We ran r²SCAN with spin–orbit coupling on Cs3O4Rh2 (Cmcm, No. 63) and found that its Rh orbital moment for magnetization along the b axis is 0.029 Bohr magnetons and its orbital contribution to the Rh magnetic moment with spins oriented along the a axis is 0.100 Bohr magnetons.

When n-type carriers in CaIn4Ir (Pmma, No. 51) is calculated with HSE06 with spin–orbit coupling, the Seebeck coefficient at 600 K and a carrier concentration of 1e+18 cm⁻³ is 3 μV/K, the Seebeck coefficient at 600 K and a carrier concentration of 1e+19 cm⁻³ is 3 μV/K, the Seebeck coefficient at 600 K and a carrier concentration of 1e+20 cm⁻³ is 3 μV/K and the Seebeck coefficient at 600 K and a carrier concentration of 1e+21 cm⁻³ is 6 μV/K.

We ran r²SCAN with HSE06 band edges on interstitial Lu in RbLuO2 (R-3m) (in the growth that favours it most) (remark: further charges may be stable) and found that its defect formation energy of the +3 charge state for E_F at the valence band edge is -2.26 eV and its defect formation energy of the +2 charge state for E_F at the valence band edge is 1.51 eV.

We ran DFT (r2SCAN) on Cu5S7Si2 (Cc, No. 9) and found that its lowest plasmon energy is 19.25 eV and its width of the energy range where the principal components of Re ε differ in sign is 0.00 eV.

We ran DFT (r2SCAN) on InIrO4 (I41md, No. 109) and found that its C66 is 11.9 GPa.

We ran DFT (r2SCAN) on TiNiAu (I4mm) and found that its electric field gradient V_zz at Au is -18.9 ×10²¹ V/m², its electric field gradient asymmetry η at the gold nucleus is 0.00, its modulus of the gold nuclear quadrupole coupling e²Qq/h is 250 MHz and its highest Au NQR frequency is 125 MHz.

When SrAu2Ge2 (I4/mmm) is calculated with DFT (r2SCAN), the modulus of the gold nuclear quadrupole coupling e²Qq/h is 44.3 MHz and the highest Au NQR frequency is 22.1 MHz.

When As2CaFePd (I-4m2, No. 119) is calculated with r²SCAN with spin–orbit coupling, the orbital moment of Fe for c-axis magnetisation is 0.056 Bohr magnetons and the μ_orb of Fe (spins ∥ [1 −1 0]) is 0.072 Bohr magnetons.

We ran DFT (r2SCAN) on AgSO4 (P-1) (at 300 K) and found that its median lifetime of the phonons responsible for heat conduction along the hardest heat-flow direction is 7.2 ps.

We ran DFT (r2SCAN) on GdKMnTe3 (Cmcm, No. 63) and found that its AFM ordering temperature (T_N) is 78 K, its MFA critical temperature T_c is 174 K and its energy width of the spin-wave spectrum is 22 meV.

When C4Sc5Zr (C2/m, No. 12) is calculated with DFT (r2SCAN), the volume is 15.7 A^3/atom.

We ran r²SCAN with HSE06 band edges on Mn substituting for Ga (Mn_{Ga}) in Ga2SSi (I-42d, No. 122) (at the chemical potential limit most favorable to the defect) (remark: further charges may be stable) and found that its formation energy ΔE_f with the Fermi level at the center of the bandgap is 1.28 eV.